Within r2SCAN+rVV10, Re2/MoS2 monolayer, freestanding, with 1 in 16 top S atoms vacant (lowest-energy 2D structure, lying flat) (remark: the flat form isn't level) is found to have a closest Re···Re contact within the cluster of 2.26 angstrom, a d_min to surface S of 2.33 angstrom, a cluster net charge from Bader analysis of 0.48 e, a net spin magnetisation of the cluster by Hirshfeld partitioning of 1.3 Bohr magnetons and an E_adh, frozen free-cluster reference (positive = bound) of 6.46 eV.
Within r2SCAN+rVV10, Re_3 cluster on the clean MgO(100) surface (lowest-energy 2D structure, lying flat) (remark: the program warned about an electronic state; the flat form isn't level) is found to have a closest Re···Re contact within the cluster of 2.21 angstrom, a d_min to surface O of 2.01 angstrom, a cluster net charge from Bader analysis of -0.39 e, a net spin magnetisation of the cluster by Hirshfeld partitioning of 2.7 Bohr magnetons and an E_adh, frozen free-cluster reference (positive = bound) of 3.55 eV.
Within DFT-PBEsol, a 5-atom Re cluster on bare RuAl(110) (lowest flat-lying form) is found to have a closest Re···Re contact within the cluster of 2.37 angstrom, a d_min to surface Ru of 2.31 angstrom, a cluster net charge from Bader analysis of -1.39 e, a net spin magnetisation of the cluster by Hirshfeld partitioning of 0.0 Bohr magnetons and an E_adh, frozen free-cluster reference (positive = bound) of 18.94 eV.
Within r2SCAN+rVV10, Re_5 on the (101) surface of α-cristobalite SiO2 bearing 4.9 F atoms per nm² (lowest-energy 2D structure, lying flat) is found to have a closest Re···Re contact within the cluster of 2.23 angstrom, a d_min to surface F of 2.41 angstrom, a cluster net charge from Bader analysis of 0.17 e, a net spin magnetisation of the cluster by Hirshfeld partitioning of 2.9 Bohr magnetons and an E_adh, frozen free-cluster reference (positive = bound) of 0.99 eV.
Within r2SCAN+rVV10, Re_6 cluster on the clean TiC(100) surface (lowest-energy 2D structure, lying flat) is found to have a closest Re···Re contact within the cluster of 2.37 angstrom, a d_min to surface C of 1.91 angstrom, a cluster net charge from Bader analysis of 0.55 e, a net spin magnetisation of the cluster by Hirshfeld partitioning of 1.4 Bohr magnetons and an E_adh, frozen free-cluster reference (positive = bound) of 18.46 eV.
a 5-atom Re cluster on Cu(111) (lowest flat-lying form) was studied in r2SCAN+rVV10, where its closest Re···Re contact within the cluster equals 2.26 angstrom, its d_min to surface Cu equals 2.52 angstrom, its cluster net charge from Bader analysis equals 0.21 e, its net spin magnetisation of the cluster by Hirshfeld partitioning equals 2.4 Bohr magnetons and its E_adh, frozen free-cluster reference (positive = bound) equals 11.87 eV.